{"compound": "rubidium osmium niobium oxide RbOsNbO₆", "space_group": "Cm, no. 8", "method": "r²SCAN", "Curie temperature [K]": 118, "T_ord (mean field) [K]": 539, "Curie-Weiss temperature θ_CW [K]": -488, "magnon bandwidth [meV]": 206}
{"compound": "BaLiBS₃", "space_group": "P2₁/c, no. 14", "method": "r²SCAN", "m_h* (∥ b) [m_0]": 0.78, "valence-band hole effective mass at an angle of 15° to the reciprocal axis c* [m_0]": 0.93, "m* of holes at 15° from the a-axis [m_0]": 6.4}
{"compound": "Rb2Mg3F8", "space_group": "C2/m", "method": "r²SCAN", "number of electrons in occupied 4p states per Rb atom": 6.0, "rubidium 4p band centre (filled states only, valence band top at zero) [eV]": -6.70, "number of electrons in occupied 2p states per F atom": 5.8, "fluorine 2p band centre (filled states only, valence band top at zero) [eV]": -1.15}
{"compound": "barium calcium vanadium oxide Ba₂CaV₂O₈", "space_group": "R-3m, no. 166", "method": "r²SCAN", "conduction-band effective mass parallel to the ab plane [m_0]": 2.6, "c-axis electron effective mass [m_0]": 2.1}